ScAuO₂ [R3̄m], temperature: 300; Boltzmann equation in r²SCAN; mean lattice thermal conductivity at 300 K by the Boltzmann equation in r2SCAN 17.55 W/(m K); lattice thermal conductivity in its worst direction at 300 K by the Boltzmann equation in r2SCAN 15.52 W/(m K); ratio of the best direction's lattice thermal conductivity to the worst's at 300 K by the Boltzmann equation in r2SCAN 1.39; mean width of the phonons, as a share of their frequency, at 300 K by the Boltzmann equation in r2SCAN 1.60 %; share of the lattice thermal conductivity that is tunnelling between modes at 300 K by the Boltzmann equation in r2SCAN 0.82 %